[HSE06] HfTi5C3 in C2/m, neutral C vacancy (site 2 of 4), 36-atom cell: N(E) within ~0.4 eV of EF = 0.473 states/eV per atom
[HSE06+D3(BJ)] monoclinic HgCa2Br6 in C2/m: computed widest DOS gap near the Fermi level EF = 3.045 eV, computed HOMO-LUMO gap = 3.045 eV